baddeleyite-type HfO$_2$, pair made of N replacing O and N replacing O (N$_\text{O}$–N$_\text{O}$), charge -1, spin 1/2, on the O site with 4 Hf at a mean 2.20 Å and the O site with 4 Hf at a mean 2.20 Å, about Ci symmetry, nucleus: O with 4 Hf at 2.14 to 2.26 Å, 2.78 Å from the atom with the most spin, mean of 2 alike / HSE06 hybrid DFT (remark: this charge is never the stable one; the sign means little, as η is near 1) / quadrupole coupling eQVzz/h of ¹⁷O: 0.66 MHz / field-gradient asymmetry η: 0.90
α-quartz SiO$_2$, Na in an interstitial position (Na$_\text{i}$), charge 0, spin 1/2, about C1 symmetry, nucleus: O with 2 Si at 1.60 to 1.71 Å and 1 Na at 2.34 Å, 1.71 Å from the atom with the most spin / r2SCAN on HSE06 geometries (remark: this charge is never the stable one) / quadrupole coupling eQVzz/h of ¹⁷O: -5.12 MHz / net spin on the atom (in its Voronoi cell): 0.020 electrons
sapphire (Al$_2$O$_3$), pair made of a missing O atom and a missing O atom (v$_\text{O}$–v$_\text{O}$), charge -1, spin 1/2, about Ci symmetry, nucleus: O with 4 Al at 1.84 to 1.99 Å, 3.97 Å from the atom with the most spin, mean of 2 alike / r2SCAN on HSE06 geometries / quadrupole coupling eQVzz/h of ¹⁷O: 2.42 MHz / net spin on the atom (in its Voronoi cell): 0.024 electrons
monoclinic ZrO$_2$, pair made of an O interstitial and an O interstitial (O$_\text{i}$–O$_\text{i}$), charge +1, spin 1/2, about C1 symmetry, nucleus: O with 1 O at 1.45 Å and 3 Zr at 2.14 to 2.37 Å, part of the defect, 3.83 Å from the atom with the most spin / r2SCAN on HSE06 geometries / quadrupole coupling eQVzz/h of ¹⁷O: -17.3 MHz / net spin on the atom (in its Voronoi cell): -0.001 electrons